According to rev-vdW-DF2, orthorhombic Na2GeBr4 (#65) (remark: doubtful) has a hole mass (harmonic mean over directions) of 1.534 m_e.
According to HSE06, tetragonal BaGaAlSe4 (#125) has a density of 4.440 g/cm³, a mean distance to the nearest neighbour of 2.548 Å, a lattice constant a of 8.119 Å, a lattice constant c of 6.240 Å and a mean distance from Ba to its 8 nearest neighbours of 3.416 Å.
According to PBEsol, rhombohedral Y2CS (#160) has an energy of formation of -1.30 eV/atom.
At the PBEsol level, tetragonal Si3Ge2Sn (#119) (uniaxially strained by -3.6% along [001], zero transverse strain) shows a lowest optical phonon at the zone centre (negative if imaginary) of 50.88 cm⁻¹.
At the GAM level, orthorhombic Hf2Nb2CN3 (#65) shows a density of states within about 0.2 eV of the Fermi level of 0.318 states/eV per atom.
According to vdW-DF3-opt1, orthorhombic NbVO5 (#31) has a volume of 13.0 Å³/atom.
At the rev-vdW-DF2 level, monoclinic AlB2N3 (#8) (uniaxial strain ∥ [100]: -1%) (remark: without LO-TO splitting) shows a top optical phonon of 1291 cm-1.
At the PBEsol level, NiPd2In3 (P-3m1) shows a bulk modulus of 138 GPa.
According to PBEsol, trigonal LaAu2ZnAl2 (#164) (in the LaAu2ZnGa2 lattice) has a resistivity times mean free path, ρλ (along c) of 17.81 10⁻¹⁶ Ω m².
According to r2SCAN+D3(BJ)-ATM, monoclinic NaYAs2O7 (#5) (uniaxial strain ∥ [100]: +1%) has a mean electronic relative permittivity of 2.892 and a long-wavelength refractive index (mean over directions) of 1.701.
According to r2SCAN, hexagonal IrPdGe (#189) has a volume of 15.1 Å³/atom.
According to TM, monoclinic NaIn2GaI4 (#10) (uniaxially strained by +1.5% along [001], zero transverse strain) has a calculated smallest direct gap of 1.165 eV.